Computed values

When Mo3Al2C (space group P4132) is calculated with r²SCAN, the stiffness matrix element C11 is 317 GPa, the stiffness matrix element C12 is 190 GPa and the stiffness matrix element C44 is 115 GPa. When KDy(SO4)2·H2O (space group P21/c) is calculated with r²SCAN, the stiffness matrix element C46 is 5.0 GPa. We ran r²SCAN on monoclinic Pd6 Si5 (space group No. 11) and found that its stiffness matrix element C11 is 256 GPa, its stiffness matrix element C12 is 142 GPa, its stiffness matrix element C13 is 105 GPa, its stiffness matrix element C22 is 159 GPa, its stiffness matrix element C23 is 137 GPa and its stiffness matrix element C33 is 304 GPa. When monoclinic Al2 Ni4 Sc3 (space group No. 12) is calculated with r²SCAN, the stiffness matrix element C11 is 110 GPa, the stiffness matrix element C12 is 83.9 GPa, the stiffness matrix element C13 is 91.8 GPa, the stiffness matrix element C22 is 189 GPa, the stiffness matrix element C23 is 97.3 GPa and the stiffness matrix element C33 is 179 GPa. We ran r²SCAN on monoclinic Ca2 Ho1 O6 Ta1 (space group No. 14) and found that its stiffness matrix element C46 is 7.1 GPa. When monoclinic O6 S1 Y2 (space group No. 15) is calculated with r²SCAN, the stiffness matrix element C44 is 82.3 GPa, the stiffness matrix element C55 is 45.5 GPa, the stiffness matrix element C66 is 42.7 GPa, the stiffness matrix element C15 is -11.4 GPa, the stiffness matrix element C25 is 12.9 GPa and the stiffness matrix element C35 is 4.0 GPa. We ran r²SCAN on tetragonal Al5 Pd1 Rh4 (space group No. 123) and found that its stiffness matrix element C11 is 344 GPa, its stiffness matrix element C12 is 122 GPa, its stiffness matrix element C13 is 158 GPa, its stiffness matrix element C33 is 272 GPa, its stiffness matrix element C44 is 115 GPa and its stiffness matrix element C66 is 108 GPa. When CuZnRuO4 (space group Imma) is calculated with r²SCAN, the stiffness matrix element C11 is 266 GPa, the stiffness matrix element C12 is 117 GPa, the stiffness matrix element C13 is 141 GPa, the stiffness matrix element C22 is 294 GPa, the stiffness matrix element C23 is 120 GPa and the stiffness matrix element C33 is 216 GPa. When NbWAl6 (space group P4/mmm) is calculated with r²SCAN, the stiffness matrix element C11 is 230 GPa, the stiffness matrix element C12 is 138 GPa, the stiffness matrix element C13 is 72.9 GPa, the stiffness matrix element C33 is 295 GPa, the stiffness matrix element C44 is 114 GPa and the stiffness matrix element C66 is 150 GPa. When NaTbP2S6 (space group P-1) is calculated with r²SCAN, the stiffness matrix element C11 is 50.5 GPa, the stiffness matrix element C12 is 14.5 GPa, the stiffness matrix element C13 is 16.4 GPa, the stiffness matrix element C22 is 51.8 GPa, the stiffness matrix element C23 is 24.5 GPa and the stiffness matrix element C33 is 60.4 GPa. When monoclinic Ba2 Ge1 In1 Pt6 (space group No. 12) is calculated with r²SCAN, the stiffness matrix element C44 is 35.2 GPa, the stiffness matrix element C55 is 28.9 GPa, the stiffness matrix element C66 is 37.3 GPa, the stiffness matrix element C15 is -7.6 GPa, the stiffness matrix element C25 is -15.6 GPa and the stiffness matrix element C35 is -5.1 GPa. When ErAl3(BO3)4 (space group R32) is calculated with r²SCAN, the stiffness matrix element C11 is 426 GPa, the stiffness matrix element C12 is 213 GPa, the stiffness matrix element C13 is 98.6 GPa, the stiffness matrix element C33 is 282 GPa, the stiffness matrix element C44 is 75.8 GPa and the stiffness matrix element C14 is 25.8 GPa. When Mg4Pd15Bi (space group P4/mmm) is calculated with r²SCAN, the stiffness matrix element C11 is 175 GPa, the stiffness matrix element C12 is 125 GPa, the stiffness matrix element C13 is 132 GPa, the stiffness matrix element C33 is 167 GPa, the stiffness matrix element C44 is 65.4 GPa and the stiffness matrix element C66 is 62.4 GPa. We ran r²SCAN on orthorhombic Ba1 Ga4 Sr2 (space group No. 71) and found that its stiffness matrix element C44 is 25.3 GPa, its stiffness matrix element C55 is 18.8 GPa and its stiffness matrix element C66 is 24.3 GPa. When Rh2NbGa (space group I4/mmm) is calculated with r²SCAN, the stiffness matrix element C11 is 286 GPa, the stiffness matrix element C12 is 217 GPa, the stiffness matrix element C13 is 178 GPa, the stiffness matrix element C33 is 363 GPa, the stiffness matrix element C44 is 72.6 GPa and the stiffness matrix element C66 is 166 GPa. When monoclinic F7 Sm1 Sn1 (space group No. 14) is calculated with r²SCAN, the stiffness matrix element C44 is 61.7 GPa, the stiffness matrix element C55 is 47.5 GPa, the stiffness matrix element C66 is 38.7 GPa, the stiffness matrix element C15 is 22.2 GPa, the stiffness matrix element C25 is -17.1 GPa and the stiffness matrix element C35 is 1.8 GPa. We ran r²SCAN on CoRuAlGe (space group F-43m) and found that its stiffness matrix element C11 is 285 GPa, its stiffness matrix element C12 is 163 GPa and its stiffness matrix element C44 is 86.3 GPa. When monoclinic Ga4 In2 Sn3 (space group No. 12) is calculated with r²SCAN, the stiffness matrix element C46 is -6.7 GPa. We ran r²SCAN on orthorhombic Cr1 La1 Si1 (space group No. 62) and found that its stiffness matrix element C44 is 60.7 GPa, its stiffness matrix element C55 is 45.2 GPa and its stiffness matrix element C66 is 54.0 GPa. When orthorhombic Au1 Si1 Te1 (space group No. 62) is calculated with r2SCAN+rVV10, the stiffness matrix element C44 is 20.5 GPa, the stiffness matrix element C55 is 17.9 GPa and the stiffness matrix element C66 is 3.6 GPa. When orthorhombic Nb1 Si1 Ti2 (space group No. 63) is calculated with r²SCAN, the stiffness matrix element C44 is 74.4 GPa, the stiffness matrix element C55 is 79.5 GPa and the stiffness matrix element C66 is 78.8 GPa. We ran r²SCAN on tetragonal Al2 Cu1 Pt3 (space group No. 123) and found that its stiffness matrix element C11 is 313 GPa, its stiffness matrix element C12 is 132 GPa, its stiffness matrix element C13 is 177 GPa, its stiffness matrix element C33 is 249 GPa, its stiffness matrix element C44 is 87.3 GPa and its stiffness matrix element C66 is 70.6 GPa. We ran r2SCAN+U on monoclinic Cr1 F8 Sc2 (space group No. 12) (remark: elastically unstable) and found that its stiffness matrix element C11 is 195 GPa, its stiffness matrix element C12 is 59.4 GPa, its stiffness matrix element C13 is 83.5 GPa, its stiffness matrix element C22 is 188 GPa, its stiffness matrix element C23 is 38.1 GPa and its stiffness matrix element C33 is 97.1 GPa. When TaNiRuPt (space group Pmmm) is calculated with r²SCAN, the stiffness matrix element C44 is 183 GPa, the stiffness matrix element C55 is 172 GPa and the stiffness matrix element C66 is 180 GPa.